Calculated properties

bare Si(100), with buckled dimers (p(2×2)), surface Si atom (bonded to 3 Si, and to Al of the adsorbate; 0.3 Å below the adsorbate-free surface's top heavy atom) beside intact adsorbed Al(NMe2)3, coverage 0.85 per nm² by r2SCAN on r2SCAN+rVV10 geometries → Bader charge on Si in the ground state -0.56 e, Bader charge on core-ionised Si, counting the hole's positive charge -1.61 e